| formula | symmetry | system | theory | remark | result | experiment |
|---|---|---|---|---|---|---|
| AlGa2In3Se6 | - | atomically thin sheet, biaxial in-plane strain ε = +2.4% | PBEsol | - | direction-averaged hole mass m_h (harmonic mean) 2.399 m0; strain-induced change in total energy 8.422 meV/atom; mean normal membrane stress (tension positive) 1.710 N/m | - |
| tetragonal Cr3P | I-4 | under biaxial strain of +1.5% in the (001) plane | PBE | doubtful | lattice parameter a 9.225 Å; lattice constant c 4.435 Å; density ρ 6.580 g cm⁻³; mean nearest-neighbour distance 2.316 Å; minimum first-shell coordination distance d_min of Cr 2.299 Å; longest Cr bond length in the first coordination shell 2.904 Å | unstrained Cr3P (I-4): density 6.501 g/cm³ (X-ray); unstrained Cr3P (tetragonal, I-4): a = 9.13, c = 4.56 Å |
| orthorhombic FeW | Cmmm | - | PBEsol | - | total magnetic moment per atom 0.00 μB per atom | - |
| hexagonal CErInNb | P6_3mc | - | SevenNet-0 (machine-learned potential) | - | C44 32.53 GPa | - |
| InBN2 | R3m | - | PBEsol | - | direction-averaged hole mass m_h (harmonic mean) 0.336 m0 | - |
| orthorhombic ordered Rb0.5Li0.5TaO3 | Pmm2 | ε = +2% along [100], all other strain components zero | SCAN | - | theoretical smallest direct gap 2.660 eV | - |
| 4H-Ag | - | under +1.5% shear between [0001] and [11-20] | PET-OMAD-S (machine-learned potential) | - | strain-induced change in total energy 0.480 meV/atom; τ_shear 0.597 GPa | - |
| hexagonal BNi6Pb2 | P-62m | - | MACE-MPA-0 (machine-learned potential) | - | V/N 13.6 A^3/atom | - |
| tetragonal CaGeLi2O4 | I-42m | - | PW91 | doubtful | direction-averaged hole mass m_h (harmonic mean) 3.053 m0 | - |
| monoclinic Pt2Se6V | C2/m | under biaxial strain of -3% in the (001) plane | PBE+D3(BJ) | - | lattice parameter a 18.49 Å; unit cell dimension b 3.548 Å; lattice constant c 5.361 Å; density ρ 8.640 g cm⁻³; mean nearest-neighbour distance 2.499 Å; minimum first-shell coordination distance d_min of Pt 2.497 Å | - |
| chalcopyrite CuInSe2 | - | ε = +2% along [001], all other strain components zero | PBE+D3(BJ) | - | strain-induced change in total energy 2.314 meV/atom; uniaxial normal stress (compression negative) 1.476 GPa | - |
| rhombohedral MgP2Ru | R3m | - | r2SCAN | doubtful: the average over energy may be far from the value at the Fermi level itself, and can even change the other way | near-Fermi-level density of states (DOS, window half-width ≈ 0.2 eV) 0.793 states/eV per atom | - |
| tetragonal AlGa2P3 | I-4m2 | under biaxial strain of -0.75% in the (001) plane | GFN1-xTB (tight binding) | - | V/N 21.9 A^3/atom | - |
| hexagonal ordered W0.5Mo0.5SSe | P-6m2 | ε = +1.5% along [1-100], all other strain components zero | PET-MAD-S 1.6+D3(BJ) (machine-learned potential) | - | strain-induced change in total energy 3.003 meV/atom; uniaxial normal stress (compression negative) 3.209 GPa | - |
| rhombohedral ordered ScIn0.5Al0.5O3 | R3 | 2 GPa | r2SCAN | - | low-frequency dielectric constant 14.8 | - |
| rhombohedral Ni3S2 | R32 | - | rev-vdW-DF2 | - | near-Fermi-level density of states (DOS, window half-width ≈ 0.2 eV) 0.411 states/eV per atom | - |